We ran DFT-r2SCAN on LaBSe3 (space group No. 14) and found that its average Bader charge of La is 1.87 e, its average Bader charge of B is 0.64 e and its average Bader charge of Se is -0.84 e.

We ran DFT-r2SCAN on PuPtH6 (space group No. 166) and found that its plasma frequency ωp is 1.56 eV, its √⟨v_F²⟩ is 1.93 ×10⁵ m/s, its ρ0 × λ is 47.0 ×10⁻¹⁶ Ω m², its plasma frequency along the direction where it is lowest is 1.42 eV, its maximum Drude plasma frequency is 1.62 eV and its product of bulk resistivity and mean free path (ρ0λ) along the optimal axis is 44.4 ×10⁻¹⁶ Ω m².

When Sr2Cu4Sb3As (space group P-4m2) is calculated with DFT-r2SCAN, the density of states at the Fermi energy is 0.31 per eV per atom.

We ran DFT-r2SCAN on Cm6ZrO12 (space group No. 148) and found that its O 2p electron count per atom (filled states) is 4.8 and its O 2p-band center vs. EF (occupied states) is -3.00 eV.